Formula, Symmetry, System, Theory, Remark, Result
YIrAl4Si2, P4/mmm, "Fe substituting for Al, 1 in 16", DFT (r2SCAN), -, lattice constant a 4.129 Å; lattice constant c 8.232 Å; mean distance from the doped site to its 9 nearest neighbours 2.712 Å; change in volume per atom -0.668 %
RuRhPt2Al4, P4mm, -, DFT (r2SCAN), -, density of states within about 0.2 eV of the Fermi level 0.256 states/eV per atom
Sb2Te2SeS, P-1, -, PBEsol+D3, doubtful: it includes the strain energy of another functional's geometry, energy of formation -0.14 eV/atom
(010)-oriented Ag2SiTe3 surface, Cmc21, film 7.6 angstroms in thickness, DFT (r2SCAN), -, surface energy 0.17 J/m2
MoRu4Co, P-6m2, -, PET-OMat-S (machine-learned potential), -, lowest optical phonon at the zone centre (negative if imaginary) 71.75 cm⁻¹
NbCrB8, C2/m, -, PET-OMat-S (machine-learned potential), -, shear modulus (Hill average) 199.0 GPa; Young's modulus (Hill average) 470.5 GPa; highest zone-centre vibration of the computed cell 898.1 cm⁻¹; energy of mixing from CrB4 and NbB4 in the Immm structure 51.00 meV/atom; Poisson's ratio (Hill average) 0.182; longitudinal speed of sound in a polycrystal 10.57 km/s
TiPdNi4, F-43m, "neutral C interstitial (C_i), 24 atoms per supercell, pure elements as reference", hybrid DFT (HSE06), doubtful: it includes the strain energy of another functional's geometry, defect formation energy 1.63 eV
In3GaSbAs3, Pm, -, DFT (r2SCAN), -, energy of formation -0.25 eV/atom
LaYCrN4, P21/m, -, DFT-PBEsol, without LO-TO splitting, top optical phonon 891 cm-1
MoTlO4, Cmmm, -, hybrid DFT (HSE06), doubtful, calculated band gap 1.12 eV
SnHgS2, P-1, -, SevenNet-0 (machine-learned potential), doubtful, lowest optical phonon at the zone centre (negative if imaginary) -53.50 cm⁻¹
CaPdPtAu4, I-4m2, -, r2SCAN-L, -, energy of formation -0.41 eV/atom
Sc2Hf2Co3, R-3m, -, hybrid DFT (HSE06), -, density of states within about 0.4 eV of the Fermi level 0.291 states/eV per atom
ordered SnS1.5Te0.5, C2/m, "atomically thin sheet, 1L", r2SCAN+D3(BJ)-ATM+SOC, -, ionization energy 6.14 eV
AsB5N2P2, #119, "boron-site zinc (next to 2 N), 1 in 25", rev-vdW-DF2, -, calculated widest gap near the Fermi level 0.314 eV; calculated gap between filled and empty levels 0.000 eV
Zr3IrRh2Zn3, P31m, "neutral N interstitial (N_i), 27-atom supercell", BLYP, -, density of states within about 0.4 eV of the Fermi level 0.666 states/eV per atom